Computed values

Q: What does GGA-PBEsol give for Ag2CuGeSe4 (space group I-4) (on the lattice of Ag2CuSnSe4)?
A: The theoretical Eg is 0.00 eV.

Q: What does HSE06 give for ordered Mo0.5W0.5N2 (space group P-6m2, hexagonal) ((11-20)-plane biaxial strain: +2%)?
A: The theoretical Eg is 1.40 eV.

Task: estimate the HSE06 result for CdZrF6 (space group P-31c, trigonal) (keeping the ZnZrF6 lattice).
Answer: theoretical Eg 7.99 eV

Q: What does GGA-PBEsol give for TiWAl10 (space group P312) (+1.5% biaxial strain in the (0001) plane)?
A: The relative change in the (0001) interplanar spacing is -0.852 %.

Task: estimate the PBEsol+DMFT result for MnFe2Al4 (space group R-3m, rhombohedral) (under 5 GPa pressure).
Answer: largest paramagnetic-state d-shell local moment at long times 2.873 μ_B and largest unscreened (instantaneous) d-shell local moment 3.143 μ_B

Q: What does rev-vdW-DF2 give for TiSTe (space group P3m1, trigonal)?
A: The D(E) averaged from about 0.2 eV below to about 0.2 eV above EF is 0.471 states/eV per atom.

Q: What does r²SCAN give for PbHg2ZnTe4 (space group R3m)?
A: The average electron effective mass is 0.11 mₑ.

Task: estimate the r²SCAN result for W8Pt (space group I4/mmm, tetragonal) (under 8 GPa pressure).
Answer: D(E) averaged from about 0.2 eV below to about 0.2 eV above EF 0.727 states/eV per atom

Task: estimate the LDA result for LiCo2Si (space group Fm-3m, cubic).
Answer: volume per atom 9.7 Å³ per atom

Task: estimate the r²SCAN result for Hf4BP3 (space group Pm-3m, cubic) (under 1.5 GPa pressure).
Answer: D(E) averaged from about 0.2 eV below to about 0.2 eV above EF 0.319 states/eV per atom

Q: What does HSE06 give for ordered PuAs0.75P0.25 (space group Pm-3m, cubic) ((001)-plane biaxial strain: +1.5%) (remark: doubtful: the cells may be in different spin or electronic states, so their differences needn't come from the stated change)?
A: The D(E) averaged from about 0.2 eV below to about 0.2 eV above EF is 0.633 states/eV per atom, the near-EF spin polarization is 94.34 % and the highest spin moment of any atom is 4.715 μ_B.

Q: What does r²SCAN give for Mg4Au3Sn (space group R-3m)?
A: The theoretical Eg is 0.00 eV.

Task: estimate the r²SCAN result for Ti3IrN (space group Pm-3m, cubic) (remark: without LO-TO splitting).
Answer: highest Γ-point phonon frequency 675 cm⁻¹

Q: What does r2SCAN0 give for Cd6Hg2Se5Te3 (space group P3m1, trigonal)?
A: The theoretical direct gap Eg,dir is 1.154 eV.

Q: What does r²SCAN give for AuAg2InSn4 (space group P-3m1, trigonal)?
A: The E_f is 0.05 eV atom⁻¹.

Task: estimate the HISS result for Mo3Rh2Cu3 (space group R32, rhombohedral).
Answer: volume per atom 13.7 Å³ per atom

Q: What does r2SCAN+SOC give for Hf2Ge (space group I4/mcm) (-1.6% biaxial strain in the (110) plane) (remark: doubtful)?
A: The strain energy Es is 9.337 meV atom⁻¹.

Task: estimate the GGA-PBEsol result for SrPbSSe (space group R3m).
Answer: volume per atom 27.8 Å³ per atom

Task: estimate the MEAM (force field) result for Pt7Ni5 (space group Pmm2) (+1% biaxial strain in the (010) plane).
Answer: volume per atom 13.6 Å³ per atom

Q: What does GGA-PBEsol give for BaLuTe2H (space group P4/mmm)?
A: The E_f is -1.21 eV atom⁻¹.

Task: estimate the BEEF-vdW result for ScRhNiSn (space group F-43m).
Answer: D(E) averaged from about 0.2 eV below to about 0.2 eV above EF 0.717 states/eV per atom and ⟨vF⟩ 4.209 10⁵ m/s

Task: estimate the HSE06 result for K3RbCl8F4 (space group I4/mmm, tetragonal).
Answer: volume per atom 26.0 Å³ per atom

Task: estimate the LDA result for SrAl2PtO6 (space group R-3, rhombohedral).
Answer: volume per atom 12.5 Å³ per atom

Q: What does PBEsol+DMFT give for Mo2InGaO8 (space group Imm2) (at 5 GPa)?
A: The largest paramagnetic-state d-shell local moment at long times is 1.338 μ_B and the largest unscreened (instantaneous) d-shell local moment is 1.940 μ_B.